Relaxed structures from a DFT study of interstitial H near the interface of amorphous La2O3 on amorphous HfO2

They can include metastable forms and reference structures, such as a clean host or a free molecule. Learned potentials proposed many of the starting structures, and made any amorphous part.

A periodic cell (Hf40La36O134), relaxed in r2SCAN:
210
Lattice="11 0 0 0 11 0 0 0 24.8596" pbc="T T T"
La 1.874 9.263 0.004
O 4.427 6.189 0.318
Hf 9.571 7.145 0.289
O 8.219 2.245 0.356
La 1.12 4.832 0.407
O 0.477 7.481 0.816
O 0.621 10.89 0.847
La 7.605 10.63 0.922
La 4.415 1.981 1.102
La 7.435 4.409 1.433
O 8.777 8.55 1.415
O 0.251 3 1.524
O 9.441 5.613 1.628
O 5.853 8.598 1.583
O 2.789 8.657 1.985
O 5.997 0.6 2.319
O 4.451 3.722 2.576
La 4.028 6.039 2.803
La 0.695 0.783 2.938
O 1.544 5.602 2.891
O 3.182 0.881 3.115
O 6.407 5.886 3.066
La 4.48 9.805 3.15
La 0.825 7.859 3.223
O 9.329 0.178 3.337
La 7.715 7.806 3.38
O 8.034 3.49 3.512
La 10.511 4.2 3.563
La 7.479 1.251 4.102
O 9.783 7.721 4.386
O 0.976 9.957 4.411
O 0.975 2.576 4.492
La 3.44 2.766 4.56
O 6.575 9.515 4.611
O 3.864 8.159 4.798
O 4.138 5.07 5.025
La 6.5 4.591 5.085
O 5.735 2.36 5.562
La 9.806 10.019 5.657
O 10.055 4.316 5.812
O 7.355 6.607 5.816
O 8.58 0.954 6.232
La 2.447 10.315 6.169
La 5.724 8.204 6.405
O 0.811 7.6 6.478
O 2.832 1.653 6.634
La 2.774 6.357 6.603
La 9.67 6.48 6.582
La 0.451 2.56 6.85
O 0.494 10.731 7.147
O 1.786 4.387 7.524
La 6.699 1.139 7.577
O 3.464 8.678 7.639
O 9.209 8.735 7.578
O 6.13 9.834 7.921
O 4.462 5.528 8
La 3.906 3.256 8.25
La 0.518 8.679 8.598
O 6.462 3.119 8.764
O 9.79 6.012 8.898
O 0.633 2.305 9.237
O 4.438 1.058 9.513
La 7.936 9.046 9.529
La 4.35 9.704 9.517
O 7.622 0.461 9.623
La 7.742 5.01 9.721
O 6.401 7.252 9.717
La 0.619 4.834 9.929
O 1.848 6.977 9.859
O 2.086 10.163 9.922
La 9.795 1.035 10.233
La 4.214 6.25 10.182
O 10.183 9.538 10.347
O 2.983 3.858 10.39
O 9.368 3.484 10.541
La 2.195 1.323 10.685
La 6.177 1.935 11.118
O 5.884 4.31 11.228
O 3.931 8.458 11.595
La 1.386 8.776 11.765
O 8.358 1.285 12.127
O 8.136 5.62 12.078
O 0.146 1.394 12.211
O 3.899 1.604 12.319
O 10.856 7.116 12.349
O 7.643 9.593 12.269
O 0.995 4.689 12.446
O 4.338 5.819 12.578
La 9.539 3.375 12.86
La 3.116 3.795 12.917
Hf 6.392 5.149 12.998
La 8.696 7.707 12.993
O 2.055 10.723 13.17
O 7.141 3.26 13.385
Hf 4.232 7.667 13.412
Hf 8.021 0.026 13.565
O 6.018 0.741 13.61
O 6.271 7.217 13.677
O 2.215 7.544 13.676
Hf 0.751 6.18 13.854
Hf 3.901 0.354 13.97
Hf 0.417 0.624 14.092
O 9.858 9.915 14.089
O 4.432 9.435 14.448
O 9.606 1.563 14.532
O 1.369 2.307 14.641
O 5.234 4.354 14.581
O 10.6 4.578 14.746
O 2.382 5.053 14.937
O 7.838 5.787 14.897
O 4.149 2.004 15.032
Hf 6.251 2.41 14.974
O 10.256 7.255 14.992
O 7.642 8.992 15.444
O 4.491 7.064 15.526
O 7.506 0.782 15.655
Hf 6.604 7.156 15.785
O 2.718 10.87 15.892
Hf 1.12 3.724 16.003
Hf 9.703 8.96 16.012
O 8.074 3.329 16.075
O 10.978 0.035 16.167
Hf 4.125 4.912 16.178
Hf 9.364 5.426 16.163
Hf 3.964 9.119 16.435
O 5.132 0.061 16.477
Hf 9.281 1.469 16.62
O 5.44 2.987 16.896
O 2.909 3.443 16.902
O 0.377 5.707 16.897
O 8.637 7.194 17.036
Hf 6.838 10.295 17.054
Hf 3.744 1.532 17.169
O 10.662 2.929 17.179
O 2.233 8.389 17.185
O 5.919 5.577 17.266
O 5.772 8.483 17.261
O 8.84 10.473 17.421
Hf 1.429 10.353 17.516
O 3.323 6.072 17.669
O 10.832 8.927 17.696
Hf 7.097 3.658 17.864
O 1.815 1.386 18.03
O 8.737 4.897 18.069
O 7.91 1.82 18.204
Hf 1.399 6.658 18.298
O 3.481 10.346 18.254
O 1.393 4.537 19.008
Hf 4.821 6.271 18.995
O 6.226 10.378 18.994
O 4.564 1.72 19.148
O 10.118 1.054 19.199
Hf 0.549 2.649 19.176
Hf 8.852 6.55 19.183
O 8.429 8.534 19.195
Hf 9.836 10.017 19.303
O 0.922 10.277 19.528
O 10.816 7.002 19.646
O 6.825 6.529 19.704
O 6.99 3.423 19.863
O 4.401 4.583 19.864
Hf 4.441 10.827 19.947
O 2.675 6.683 20.105
O 4.751 7.988 20.07
Hf 6.655 8.674 20.149
Hf 8.415 1.869 20.342
O 9.906 3.336 20.3
O 1.69 2.635 20.849
Hf 5.21 2.865 20.8
Hf 2.388 4.71 20.83
O 8.426 10.759 20.761
O 10.307 9.16 21.233
O 3.126 9.692 21.161
O 9.035 5.906 21.273
O 5.707 9.991 21.415
O 0.603 5.256 21.494
Hf 1.192 9.989 21.451
O 6.67 1.695 21.644
O 4.089 1.097 21.664
Hf 3.571 7.686 21.833
O 7.531 7.994 21.804
Hf 10.776 7.071 21.921
O 3.675 3.532 22.063
Hf 10.078 4.081 22.254
O 6.058 4.285 22.263
O 9.065 2.224 22.401
Hf 7.298 5.975 22.438
O 1.498 8.169 22.415
Hf 8.527 9.621 22.526
O 2.94 5.891 22.6
O 1.055 0.47 22.687
O 5.329 6.736 22.678
Hf 2.425 2.069 22.854
Hf 4.959 10.755 23.126
O 0.62 3.18 23.352
O 8.342 4.432 23.371
O 9.677 8.15 23.357
Hf 7.224 2.604 23.46
Hf 4.451 4.817 23.61
O 10.555 5.799 23.648
O 4.073 8.866 23.653
O 6.669 9.481 23.842
O 9.03 10.805 23.952
O 3.318 0.623 24.128
O 6.024 1.018 24.221
O 7.383 6.66 24.407
O 3.03 3.48 24.466
La 10.422 1.52 24.552
Hf 5.662 7.803 24.628
O 5.821 3.658 24.698

A periodic cell (HHf80La72O268, charge +1), relaxed in HSE06:
421
Lattice="11 11 0 -11 11 0 0 0 24.8596" pbc="T T T"
La 1.93 9.222 0.037
La -9.025 9.231 0.076
La 1.222 15.76 0.232
O 4.492 6.176 0.307
Hf -1.419 7.076 0.293
O 4.421 17.166 0.314
Hf -1.309 18.188 0.321
O 8.241 13.169 0.361
O -2.699 13.309 0.36
La 1.106 4.749 0.451
O 0.493 7.474 0.761
La 7.523 10.627 0.821
O -10.279 10.861 0.887
O 0.849 10.982 0.877
La 4.447 13.025 0.949
O 0.605 18.394 0.872
La -3.27 10.496 1.056
La -6.469 12.939 1.139
La -3.482 15.47 1.418
O -2.123 19.651 1.356
La -3.39 4.263 1.505
O 5.968 8.646 1.481
O 0.29 14.155 1.467
O 0.283 2.913 1.56
O -1.442 5.51 1.609
O -2.129 8.411 1.551
O -5.067 8.534 1.627
O -1.622 16.812 1.775
O 2.826 8.525 1.974
O -8.118 8.736 2.055
O 5.897 11.664 2.251
O -4.904 11.537 2.361
O 3.781 14.611 2.45
O -6.491 14.716 2.591
La 4.016 6 2.748
O 1.556 5.552 2.826
La 4.064 16.82 2.902
O -1.724 11.305 3.002
La 0.628 11.731 2.993
La -10.101 11.75 2.989
O -4.595 16.956 3.019
O -4.62 5.585 3.086
La 0.696 7.771 3.121
La 4.54 9.742 3.084
O -7.628 11.871 3.219
La -6.373 9.727 3.253
La -3.149 18.806 3.283
La 0.912 18.95 3.335
La -3.319 7.534 3.46
O -2.912 14.611 3.5
O -2.833 3.378 3.587
La -0.407 4.094 3.636
O 9.619 11.226 3.552
La -0.334 15.298 3.62
O 1.637 16.823 3.667
O 3.032 11.405 3.801
La -3.437 12.41 4.017
La 7.569 12.123 4.058
O 0.677 9.82 4.326
O -1.22 7.506 4.411
O 6.614 9.498 4.437
O -1.185 18.885 4.438
O 1.132 2.573 4.53
O -9.768 9.974 4.504
O 0.956 13.536 4.478
O -4.238 9.276 4.61
La 3.501 13.573 4.598
La -7.436 13.799 4.585
O -6.993 8.026 4.927
O 3.865 8.331 4.856
O 4.151 5.167 5.028
La -4.468 15.712 5.019
O 4.291 15.792 5.087
O 5.795 13.104 5.373
La 6.587 15.393 5.388
O -5.146 13.496 5.532
La -1.341 9.907 5.641
La 10.004 10.078 5.684
O -0.895 15.343 5.805
O -3.65 17.694 5.83
O -0.788 4.283 5.88
O -3.624 6.518 5.876
La 2.382 10.27 5.905
O -2.491 11.869 6.101
O 8.445 11.784 6.218
La 5.773 8.343 6.27
La -8.258 10.454 6.263
La 2.674 17.306 6.351
O 0.843 7.565 6.549
La -5.253 8.162 6.55
O 0.757 18.52 6.524
La -1.282 6.426 6.611
La -1.337 17.509 6.603
La 2.842 6.42 6.666
O 2.806 12.752 6.723
O -8.043 12.871 6.741
La 0.488 13.543 6.838
La 0.649 2.62 6.916
O 0.419 10.734 7.002
O -5.847 10.411 7.124
O -10.309 10.841 7.176
La -4.347 12.154 7.457
La 6.652 12.188 7.523
O -1.815 8.716 7.628
O 3.439 8.782 7.608
O 1.735 15.396 7.612
O -1.677 19.762 7.621
O 1.869 4.5 7.662
O -7.86 8.631 7.805
O 6.593 14.511 7.914
O 4.311 16.68 7.934
O 6.209 9.801 7.964
O 4.557 5.664 8.14
La 3.857 14.388 8.255
La -7.016 14.347 8.351
La 0.589 8.86 8.502
La 0.711 19.773 8.531
O -4.467 14.047 8.83
O -1.308 5.896 8.909
O -1.346 16.874 8.868
O -5.056 8.045 9.09
O 0.501 13.222 9.237
O 0.638 2.397 9.318
La 8.104 9.226 9.445
La 4.343 9.742 9.45
La -6.598 9.883 9.384
O -3.553 11.082 9.469
O 4.559 12.115 9.508
La -3.2 4.755 9.589
O 7.692 11.634 9.585
O -6.63 12.246 9.62
La -2.93 8.889 9.714
La -3.268 15.911 9.767
O 1.785 7.055 9.922
O 2.116 10.197 9.93
La 0.544 15.798 9.873
La 0.577 4.849 9.979
O -8.856 10.24 10.014
La 3.985 17.568 9.971
O 1.723 18.014 9.993
O 6.369 7.475 10.117
La -1.322 12.025 10.185
La 3.988 6.246 10.277
O -0.732 9.613 10.321
La 9.851 12.093 10.29
O -0.751 20.683 10.3
O 2.859 14.818 10.354
O 2.962 3.993 10.472
O -1.635 3.5 10.645
O -1.676 14.452 10.558
La 2.137 12.335 10.654
La -8.801 12.351 10.757
H 6.31 7.768 11.035
O 5.938 15.036 11.093
La -4.905 12.925 11.166
La 6.159 12.733 11.311
O -5.152 15.264 11.269
O 3.951 8.448 11.581
O -7.063 8.521 11.557
O -3.195 5.974 11.712
La 1.338 8.767 11.729
La 1.364 19.818 11.762
O -2.716 12.235 12.05
O 0.083 12.314 12.145
O -2.899 16.608 12.085
O 8.396 12.229 12.204
O 0.154 1.424 12.297
O -3.298 9.521 12.274
O 7.651 9.567 12.296
O 3.828 12.606 12.334
O 4.4 16.835 12.31
O -0.203 7.098 12.375
O -7.106 12.642 12.382
O 0.933 15.68 12.391
O -0.193 18.166 12.367
O 0.974 4.68 12.473
O 4.329 5.819 12.616
Hf -4.65 5.121 12.789
La 3.106 14.86 12.775
La -1.474 14.324 12.858
La -1.371 3.265 12.98
La 3.098 3.804 12.971
Hf -4.625 16.122 13.018
La -2.319 18.678 13.043
La -2.333 7.653 13.12
O -8.939 10.737 13.188
O 2.021 10.684 13.187
Hf -6.763 7.645 13.325
Hf 4.216 7.686 13.419
O -3.852 14.238 13.4
O 7.195 14.317 13.356
Hf -2.985 11.001 13.544
O 2.203 7.54 13.626
Hf 8.06 10.97 13.637
O -4.979 11.705 13.598
O 6.015 11.768 13.595
O 2.232 18.464 13.574
O -4.773 7.154 13.668
O 6.259 7.211 13.67
Hf 0.729 17.161 13.792
Hf 0.75 6.183 13.86
Hf -7.086 11.328 13.991
Hf 3.842 11.368 13.991
Hf 0.37 11.568 14.047
O -1.165 9.881 14.102
O 9.879 9.894 14.124
Hf 0.469 0.61 14.181
O -6.6 9.385 14.41
O 4.409 9.451 14.451
O -1.455 12.503 14.47
O 5.203 15.37 14.462
O -1.365 1.521 14.599
O 1.312 13.259 14.576
O -5.775 15.315 14.595
O 1.374 2.326 14.679
O -0.43 15.57 14.711
O -0.378 4.581 14.776
O -3.08 5.84 14.848
Hf 6.267 13.455 14.944
O 2.369 15.999 14.856
O -3.171 16.793 14.916
O 2.386 5.068 14.96
O -0.691 7.252 15.04
O 4.165 13.001 15.043
Hf -4.731 13.384 14.996
O -0.733 18.236 15.011
O -6.819 12.953 15.077
O 7.655 8.996 15.423
O -6.552 7.021 15.47
O 4.492 7.068 15.522
O -3.358 8.921 15.458
Hf -4.453 7.092 15.746
O -3.509 11.716 15.656
O 7.499 11.786 15.651
Hf 6.595 7.165 15.785
O -8.298 10.835 15.882
O 2.717 10.88 15.907
Hf 1.098 14.682 15.929
Hf -1.281 19.958 16.049
O -2.945 3.317 16.066
Hf 1.143 3.738 16.06
Hf -1.288 8.954 16.052
O -2.935 14.253 16.065
Hf 4.105 15.874 16.108
Hf -1.599 16.487 16.146
O -0.006 0.011 16.205
Hf 4.136 4.926 16.185
Hf -1.6 5.465 16.178
O -0.034 11.011 16.15
Hf -7.06 9.081 16.403
Hf 3.957 9.129 16.447
O -5.879 10.979 16.46
O 5.12 11.055 16.488
Hf -1.736 12.434 16.597
Hf 9.285 12.462 16.691
O 5.422 14.036 16.847
O 2.959 3.437 16.896
O 0.401 5.686 16.935
O -5.512 13.936 16.923
O 2.869 14.419 16.853
O 0.402 16.657 16.875
Hf -4.169 10.216 17.037
Hf 6.833 10.302 17.04
O -2.339 18.227 17.042
O -2.294 7.198 17.076
O -0.328 2.928 17.192
O -5.07 5.565 17.199
O -5.264 8.418 17.218
O 2.229 8.385 17.193
O 5.781 8.493 17.231
Hf -7.219 12.507 17.185
Hf 3.747 12.535 17.158
O -0.309 13.859 17.158
O 2.232 19.367 17.208
O -5.078 16.568 17.266
O 8.831 10.441 17.416
O -2.173 10.453 17.439
Hf 1.429 10.352 17.533
Hf -9.547 10.345 17.557
O 3.345 17.025 17.63
O 3.348 6.071 17.687
O -0.162 8.95 17.725
O -0.153 19.944 17.734
Hf 7.089 14.668 17.844
Hf -3.858 14.627 17.87
O -9.154 12.392 18.017
O -2.248 15.911 18.028
O -2.265 4.887 18.055
O 1.835 12.362 18.06
O -3.006 12.822 18.227
O 7.852 12.806 18.194
Hf 1.432 6.64 18.331
O -7.511 10.339 18.253
O 3.485 10.323 18.254
Hf 1.434 17.59 18.293
O 1.428 4.496 19.015
Hf 4.843 6.224 19.018
Hf -6.162 6.278 18.956
O -4.767 10.307 18.982
O 6.248 10.34 18.985
O 1.414 15.522 19.013
O -0.913 1.069 19.067
O 4.607 12.709 19.121
Hf 0.581 2.623 19.19
Hf -2.125 6.527 19.193
O -2.534 8.508 19.234
O 8.465 8.515 19.23
O -6.404 12.677 19.171
Hf 0.554 13.631 19.165
Hf -2.114 17.537 19.191
Hf 9.846 10.025 19.306
O -0.842 12.019 19.285
Hf -1.143 9.989 19.35
O 0.949 10.234 19.549
O -4.156 6.534 19.648
O -10.088 10.359 19.567
O -0.146 17.956 19.634
O -0.153 6.983 19.667
O -4.147 17.506 19.702
O 7.026 14.442 19.848
O 4.456 15.583 19.828
O 4.417 4.54 19.883
Hf 4.463 10.813 19.925
O -3.992 14.382 19.869
Hf -6.536 10.788 19.959
O 2.699 6.642 20.117
O 4.773 7.946 20.074
O -6.208 7.953 20.096
Hf 6.671 8.641 20.145
O 2.722 17.658 20.076
Hf -4.306 8.649 20.181
O -1.053 3.29 20.321
Hf 8.432 12.877 20.325
O -1.082 14.327 20.302
Hf -2.557 12.835 20.377
Hf 2.419 4.665 20.85
O -2.569 10.718 20.806
O 8.501 10.782 20.775
O 1.714 13.633 20.834
Hf -5.755 13.83 20.824
Hf 5.253 13.864 20.766
Hf 2.431 15.7 20.809
O 1.706 2.605 20.875
O -7.868 9.643 21.119
O 3.167 9.673 21.17
O -0.652 20.127 21.218
O -1.938 5.869 21.287
O -0.662 9.145 21.277
O -1.923 16.899 21.271
O -5.28 9.96 21.432
O 5.733 9.979 21.378
O 0.631 5.217 21.502
Hf -9.778 9.966 21.473
Hf 1.228 9.96 21.468
O 0.652 16.231 21.521
O 4.117 12.085 21.625
O 6.707 12.707 21.613
O -6.878 12.051 21.689
O -4.298 12.673 21.676
Hf -7.385 7.68 21.841
Hf 3.594 7.653 21.837
O -3.431 7.963 21.828
O 7.569 7.984 21.8
Hf -0.192 7.033 21.938
Hf -0.18 18.046 21.92
O 3.731 14.529 22.01
O -7.298 14.486 22.084
Hf -0.9 15.055 22.243
Hf -0.87 4.038 22.289
O -4.923 15.263 22.282
O 6.126 15.255 22.299
O -1.92 2.209 22.409
O 1.531 8.142 22.427
O -1.892 13.191 22.419
Hf -3.669 16.959 22.433
O 1.542 19.142 22.418
Hf -3.639 5.962 22.492
Hf 8.59 9.595 22.513
O 2.988 5.851 22.594
Hf -2.446 9.596 22.59
O 2.993 16.873 22.583
O -5.618 6.701 22.709
O 5.365 6.721 22.663
O -9.878 11.418 22.743
O 1.096 11.459 22.679
Hf 2.461 13.042 22.787
Hf -8.524 13.028 22.899
Hf 4.977 10.726 23.081
Hf -5.957 10.749 23.164
O -2.626 15.421 23.339
O 0.641 3.112 23.398
O -2.602 4.409 23.42
O -1.327 8.074 23.365
Hf 7.273 13.6 23.443
O 0.642 14.152 23.35
O -1.249 19.143 23.356
Hf -3.732 13.592 23.499
Hf 4.48 4.776 23.629
O 4.098 8.847 23.643
Hf 4.513 15.821 23.586
O -0.397 5.749 23.651
O -6.875 8.851 23.657
O -0.414 16.779 23.666
O 6.685 9.489 23.784
O -4.277 9.445 23.879
O 9.052 10.777 23.95
O -1.868 10.724 24.048
O 3.379 11.623 24.098
O -7.588 11.613 24.172
O 6.048 12.019 24.15
O -4.888 11.995 24.265
O 3.075 14.442 24.351
O -3.565 17.656 24.383
O 3.075 3.446 24.497
O -3.582 6.634 24.454
La -0.523 1.434 24.605
Hf 5.708 7.776 24.586
La -0.54 12.512 24.603
Hf -5.315 7.764 24.672
O -5.13 14.643 24.726
O 5.857 14.655 24.764
